DFT results

Within HSE06 on r²SCAN geometries, an O atom (bonded to 1 In and 2 Ga; to 3 Ga without the defect; 3.60 Å from the defect) at interstitial H (charge -1; as a hydroxyl; nearest metals Ga at 2.5 Å, Zn at 2.6 Å, Ga at 2.6 Å, In at 2.8 Å and Ga at 3.0 Å) in amorphous InGaZnO4 (cooled at 270 K/ps) (remark: such values missed their lab check; a learned potential made the glass; metals trap two of the electrons, and in HSE06 such forms are almost never as stable as charge +1; includes a lasting rearrangement of the glass) is found to have a quadrupole coupling C_Q of ¹⁷O of 4.99 MHz.